formula & space group & case & method & remark & result \\
\hline
Ir7Ge2Si2 & P3m1 & - & DFT-PBEsol & - & formation energy from the elements -0.1 eV atom⁻¹ \\
CaSrSTe & R3m, no. 160 & - & DD-r2SCANH+SOC & - & theoretical minimum direct band gap 3.662 eV \\
Hf2ZrSe4Te2 & Cm, no. 8 & at 6 GPa & HSE06+D3(BJ) & - & electronic density of states near the Fermi level (within about 0.2 eV) 0.074 states/eV per atom \\
CTe2 & Pbcn, no. 60 & - & DFT (LDA) & doubtful & hole effective mass mh* harmonically averaged over directions 0.516 mₑ \\
TaNb2MoC4 & Cm & +5.4% shear strain between [100] and [010] & PBEsol+DMFT & - & highest long-lived on-site d-electron moment in the paramagnetic (PM) phase 0.079 μ_B; largest unscreened (instantaneous) d-shell local moment 1.731 μ_B; ratio of the quasiparticle effective mass to the band mass 1.061 \\
Cd3Be3SSe5 & Cm, no. 8 & - & MACE-MPA-0 (machine-learned potential) & without LO-TO splitting & highest phonon wavenumber at q = 0 (without LO–TO splitting) 519 cm-1 \\
intermetallic MoPt12 & Im-3, no. 204 & - & hybrid DFT (HSE06) & - & theoretical Eg 0.0 eV \\
YOBr & R-3m, no. 166 & constrained to the YOCl lattice & DFT (LDA) & - & electron band mass 1.24 mₑ \\